the reaction Ru(hfac)2(CO)2* → Ru(CF3C(O)CC(CF3)O)(hfac)(CO)2* + H* on Ru(0001) (hfac: hexafluoroacetylacetonate) was studied in r²SCAN+rVV10//rev-vdW-DF2 (remark: the same calculation in rev-vdW-DF2 missed its lab check), where its forward barrier E_a,fwd, referenced to the adsorbed reactant equals 1.27 eV and its transition-state energy relative to the gas-phase reactant equals -3.19 eV.
Within r²SCAN+rVV10, octafluorocyclobutane adsorbed on bare Mo(110) (coverage 0.89 per nm², intact) is found to have a surface deformation energy of 0.00 eV, a distortion energy of the adsorbate, E_dist,ads of 0.01 eV, an E_int between the deformed adsorbate and surface of -0.42 eV and a nonlocal correlation contribution to the adsorption energy (dispersion) of -0.35 eV.
Within r²SCAN+rVV10, the reaction Hf(OCH3)* + CH3OH(g) → Hf(OCH3)2* + H* (on O) at a top Hf atom (originally bonded to 6 O) on bare monoclinic HfO2(-111) (1.31 nm² cell) (remark: not checked against measurements) is found to have a reaction energy of ligand uptake of -1.66 eV.
an O vacancy near the interface of a SiO2 layer on top of Si3N4 (5.2 Å into the amorphous SiO2 from interface 2, at a site bonded to 2 Si) was studied in HISS (remark: one site in one model; a metastable level in HSE06; not converged with the cell's size; the same calculation in HSE06 missed its lab check), where its ε(+2/+1) − E_VBM, a-Si3N4 equals 1.61 eV.
Within B2GP-PLYP-D3(BJ)//ωB97X-D3(BJ), dissociative electron attachment to gas-phase NiH2 yielding H⁻ and NiH (remark: not checked against measurements; a ground state's spin is unsure; spin-contaminated) is found to have a thermochemical onset at 0 K of 1.69 eV.
Within PBE0-D3(BJ), gaseous [B(vinyl)Cl2]2 is found to have a B-C bond length (central atom to ligand) of 1.535 Å, a B-Cl bond length (central atom to ligand) of 1.752 Å, an IAO net atomic charge on the central boron atom of 0.20 e, a net Bader charge on the B center of 2.05 e and a separation of the two central atoms of 3.810 Å.
The reaction O-[C3H9Si]* + Ti(NMe2)4 → O-Ti(NMe2)3* + [C3H9Si]NMe2 (Ti(NMe2)4 = tetrakis(dimethylamido)titanium) at a full inhibitor layer of (dimethylamino)trimethylsilane (bound by SiMe3(NMe2) + H* → SiC3H9* + C2H7N; 3.4 per nm²) on amorphous TiO2 with 4.1 OH per 100 Å² of surface (1.46 nm² cell, gas at 10 Pa) was studied in transition-state theory on HSE06-D3(BJ)//r²SCAN+rVV10 (remark: not checked against measurements; an unconfirmed saddle; one patch of a glass that a learned potential made; the separated products may be too high; with estimated vibrations), where its log10(net TOF / s⁻¹) at 150 °C, without competing reactions equals -29.2, its log10(net TOF / s⁻¹) at 250 °C, without competing reactions equals -25.0 and its log10(net TOF / s⁻¹) at 350 °C, without competing reactions equals -22.1.
Within a collision-limit estimate on CCSD(T)//PBE0-D3(BJ), the gas-phase reaction Zn(NMe2)(OiPr) → Zn(NMe2) + OiPr (remark: not checked against measurements) is found to have a maximum possible log10 k∞ at 200 °C, k∞ in s⁻¹ of -23.5, a maximum possible log10 k∞ at 300 °C, k∞ in s⁻¹ of -16.0 and a maximum possible log10 k∞ at 400 °C, k∞ in s⁻¹ of -10.7.
Within r²SCAN+rVV10, the reaction 1/2 H2(g) → H(surface) on H-covered Ir(111) at a coverage of 11.8 H atoms/nm², starting from the clean surface (0.76 nm² cell) (remark: this method missed its lab check) is found to have a mean reaction energy between zero coverage and this coverage of -0.52 eV and an average ΔE of reaction over the coverage range from 7.9 per nm² to the present coverage of -0.42 eV.
Within HSE06 on r²SCAN geometries, an In atom (bonded to 4 O; to 5 O without the defect; 2.54 Å from the defect) at an O vacancy holding one H (charge +1; as H on metal; the missing O was bonded to 2 In and 2 Zn; nearest metals Zn at 2.0 Å, In at 2.3 Å, Zn at 2.4 Å, In at 2.5 Å and Zn at 2.9 Å) in a-InGaZnO (In:Ga:Zn = 5:1:6) (remark: such values missed their lab check, which had only other elements; a learned potential made the glass) is found to have a C_Q(¹¹⁵In) of 373 MHz.
Within r²SCAN+rVV10, an Ga3≡N• dangling bond near the Si3N4/polar GaN interfaces (0.8 Å into the GaN from interface 2, the N face, (000-1), of GaN against Si3N4, total charge 0, reaction: N• + H2 → N-H + H) (remark: one path at one site in one model; the released atom ends up bonded, not free; the reactants have a lower arrangement; not checked against measurements) is found to have an IS energy referenced to the separated reactants, neutral dangling bond and gas-phase H2 of 0.23 eV.
Within PBEsol + Landauer transport, the Σ9 (552)/(-1-12)[1-10] asymmetric tilt grain boundary in CsCl-type RuAl (remark: the same calculation in r2SCAN missed its lab check on pure metals' clean boundaries; its magnetic state is unsure) is found to have a spin-up resistance-area product of 2.53 fΩ m² and an AR_↓ of 2.53 fΩ m².
oxygen vacancy (V_O) in amorphous indium zinc oxide with In:Zn = 1:1 (162-atom sample no. 2, Fermi level at the conduction band minimum, against ½O2) was studied in HSE06 (relaxed in HSE06) (remark: a learned potential made the glass; not checked against measurements), where its E_f + E_m (lowest formation energy, long-range migration barrier), q = +2 equals 2.87 eV.
amorphous In-Si oxide (In:Si = 14:1) was studied in r2SCAN meta-GGA (remark: a learned potential made the glass; not checked against measurements), where its 2-fold coordinated O fraction equals 1 %, its 3-fold coordinated O fraction equals 39 %, its 4-fold coordinated O fraction equals 59 % and its 5-fold coordinated O fraction equals 1 %.
Within (RPA+rSE)@PBEsol//r²SCAN+rVV10, the reaction O(surface) + 2 HF(g) → 2 F(surface) + H2O(g) on fluorine-modified amorphous Al2O3 (bare starting surface, 2.7 substitutions/nm², each replacing one O with 2 F) (1.11 nm² cell) (remark: not checked against measurements; a rebuilt layer, which a real surface needn't reach; one patch of a glass that a learned potential made; the slab may be too thin) is found to have a mean reaction energy between zero coverage and this coverage of -2.48 eV.
The point defect Ge(N) in wurtzite gallium(III) nitride (P6_3mc) (charge +1, spin 1, about C3v symmetry, nucleus: Ga with 4 N at 1.94 to 1.97 Å, 3.69 Å from the atom with the most spin, mean of 6 alike) was studied in HSE06 hybrid DFT (remark: the isotropic part lacks core polarization), where its isotropic hf interaction constant a of ⁶⁹Ga equals -4.20 MHz and its ⁶⁹Ga anisotropic hyperfine parameter b (A∥ = a + 2b) equals 0.24 MHz.